{"formula": "AlCdPTe", "sg": "R3m, rhombohedral", "xc": "r2SCAN", "ΔHf [eV per atom]": -0.5}